r2SCAN predicts that monoclinic Au₆Zn₂Al [C2/m] has a states at the Fermi level per eV per atom of its element (Au 5d) of 0.052, a states at the Fermi level per eV per atom of its element (Zn 3d) of 0.004 and a states at the Fermi level per eV per atom of its element (Al 3p) of 0.29.
r2SCAN gives tetragonal Nb₉Pt₄Ga [I4/mcm] a states at the Fermi level per eV per atom of its element (Nb 4d) of 0.87, a states at the Fermi level per eV per atom of its element (Pt 5d) of 0.33, a states at the Fermi level per eV per atom of its element (Ga 4s) of 0.013 and a states at the Fermi level per eV per atom of its element (Ga 4p) of 0.096.
r2SCAN predicts that tetragonal MnAu₂Zn₅ [I4/mmm] has a states at the Fermi level per eV per atom of its element (Mn 3d) of 0.75, a states at the Fermi level per eV per atom of its element (Au 5d) of 0.054 and a states at the Fermi level per eV per atom of its element (Zn 3d) of 0.007.
r2SCAN gives orthorhombic ScPtB₄ [Pbam] a states at the Fermi level per eV per atom of its element (Sc 3d) of 0.58, a states at the Fermi level per eV per atom of its element (Pt 5d) of 0.41 and a states at the Fermi level per eV per atom of its element (B 2p) of 0.15.
r2SCAN gives Ti4FeCu [P4/mmm] a states at the Fermi level per eV per atom of its element (Ti 3d) of 0.54, a states at the Fermi level per eV per atom of its element (Fe 3d) of 0.42 and a states at the Fermi level per eV per atom of its element (Cu 3d) of 0.079.
r2SCAN gives tetragonal FePt₂Cu [I4/mmm] a states at the Fermi level per eV per atom of its element (Fe 3d) of 0.55, a states at the Fermi level per eV per atom of its element (Pt 5d) of 0.26 and a states at the Fermi level per eV per atom of its element (Cu 3d) of 0.14.
r2SCAN predicts that La3Co13B2 [P6/mmm] has a states at the Fermi level per eV per atom of its element (La 5d) of 0.38, a states at the Fermi level per eV per atom of its element (La 4f) of 0.10, a states at the Fermi level per eV per atom of its element (Co 3d) of 1.03 and a states at the Fermi level per eV per atom of its element (B 2p) of 0.23.
r2SCAN predicts that zeta′-Ag₂Ga has a states at the Fermi level per eV per atom of its element (Ag 4d) of 0.073, a states at the Fermi level per eV per atom of its element (Ga 4s) of 0.10 and a states at the Fermi level per eV per atom of its element (Ga 4p) of 0.50.
r2SCAN gives MoMnP [P21/m] a states at the Fermi level per eV per atom of its element (Mo 4d) of 0.83, a states at the Fermi level per eV per atom of its element (Mn 3d) of 0.69 and a states at the Fermi level per eV per atom of its element (P 3p) of 0.094.
r2SCAN predicts that hexagonal Sc₂Co₃Si [P6₃/mmc] has a states at the Fermi level per eV per atom of its element (Sc 3d) of 0.55, a states at the Fermi level per eV per atom of its element (Co 3d) of 0.73 and a states at the Fermi level per eV per atom of its element (Si 3p) of 0.28.
r2SCAN gives Ca3Cu4Zn2 [C2/m] a states at the Fermi level per eV per atom of its element (Ca 3d) of 0.45, a states at the Fermi level per eV per atom of its element (Cu 3d) of 0.064 and a states at the Fermi level per eV per atom of its element (Zn 3d) of 0.006.
r2SCAN predicts that RhIr4Al5 [P4/mmm] has a states at the Fermi level per eV per atom of its element (Rh 4d) of 0.48, a states at the Fermi level per eV per atom of its element (Ir 5d) of 0.21 and a states at the Fermi level per eV per atom of its element (Al 3p) of 0.075.
r2SCAN+rVV10 predicts that monoclinic Y₆Te₂Se [C2/m] has a states at the Fermi level per eV per atom of its element (Y 4d) of 0.71, a states at the Fermi level per eV per atom of its element (Te 5s) of 0.010, a states at the Fermi level per eV per atom of its element (Te 5p) of 0.062 and a states at the Fermi level per eV per atom of its element (Se 4p) of 0.053.
r2SCAN predicts that hexagonal ZrTa₂B₆ [P6/mmm] has a states at the Fermi level per eV per atom of its element (Zr 4d) of 0.34, a states at the Fermi level per eV per atom of its element (Ta 5d) of 0.58 and a states at the Fermi level per eV per atom of its element (B 2p) of 0.090.
r2SCAN gives hexagonal ScHf₂Ti₃ [P-62m] a states at the Fermi level per eV per atom of its element (Sc 3d) of 0.45, a states at the Fermi level per eV per atom of its element (Hf 5d) of 0.55 and a states at the Fermi level per eV per atom of its element (Ti 3d) of 0.71.
r2SCAN+rVV10 gives monoclinic Sn₆PSe₃S₂ [C2/m] a states at the Fermi level per eV per atom of its element (Sn 5s) of 0.14, a states at the Fermi level per eV per atom of its element (Sn 5p) of 0.13, a states at the Fermi level per eV per atom of its element (P 3p) of 0.38, a states at the Fermi level per eV per atom of its element (Se 4p) of 0.23 and a states at the Fermi level per eV per atom of its element (S 3p) of 0.18.